Computed values

Calculations on cesium fluorosilicate (Cs2SiF6) (#225) (under an applied pressure of 10 GPa) with HSE06@PBE yield a calculated VBM–CBM gap of 10.45 eV.
Calculations on Ga3In2Sb5 (#44) with PBE+D3 yield a calculated VBM–CBM gap of 0.00 eV. Experiment gives Ga0.6In0.4Sb (alloy, F-43m) a band gap of 0.4 eV (polycrystal, 300 K, electrical and optical).